{"compound": "Ru(0001), with a quarter layer of O in hcp hollows (2×2)", "system": "surface Ru atom (bonded to 9 Ru, and to Cl of the adsorbate; 1.2 Å below the adsorbate-free surface's top heavy atom) beside intact adsorbed SiCl2, coverage 0.99 per nm²", "method": "RPBE ΔSCF on r²SCAN+rVV10 geometries", "remark": "its lab check passed, but had no case like this; a bond of the surface opens", "core-level Ru 3d5/2 binding energy (from the Fermi level, calibrated to one measured line) [eV]": 279.70, "core-level Ru 3d5/2 binding-energy shift (relative to the substrate's own line) [eV]": -0.29}
{"compound": "bare RuAl (110) substrate", "system": "surface Ru atom (bonded to 6 Al and 4 Ru, and to F of the adsorbate; level with the adsorbate-free surface's top heavy atom) beside adsorbed atomic F, θ = 1.00 nm⁻²", "method": "PBEsol ΔSCF on r²SCAN+rVV10 geometries", "remark": "its lab check passed, but had no case like this; its calibration, in a metal, may not carry over", "core-level Ru 3d5/2 binding energy (from the Fermi level, calibrated to one measured line) [eV]": 278.56}